Computed values

[harmonic transition-state theory on RPBE//rev-vdW-DF2] the reaction Ir(C2H4)2(acac)* → Ir(C2H4)(acac)* + C2H4* on Ir(211), acac: acetylacetonate (remark: it probably has a faster way to split; DFT didn't follow the whole path): log10 of the forward rate constant in s⁻¹ (200 °C) = 13.0, log10 of the forward rate constant in s⁻¹ (300 °C) = 13.1, log10 of the forward rate constant in s⁻¹ (400 °C) = 13.1, log10 of the backward rate constant in s⁻¹ (300 °C, per site at unit coverages) = -11.2, log10 of the reaction probability per collision from the gas (300 °C) = -2.8
[DFT-LDA] TiO2 in the rutile structure with Te occupying 3 of the Ti sites in 8 formula units, one quasi-random cell, stress-free, space group C2, the ideal rutile cell's axes a ≤ b, single domain at 0 K and fixed strain (remark: the same calculation in r2SCAN+rVV10 missed its lab check; the cell is polar, so this may be a frozen ferroelectric's response; undoped rutile TiO2 comes out much too soft): permittivity between fields of ±1 MV/cm (along c) = 106, polarization induced by 1 MV/cm (along c) = 9.26 μC/cm², energy density stored at 1 MV/cm (along c) = 4.56 J/cm³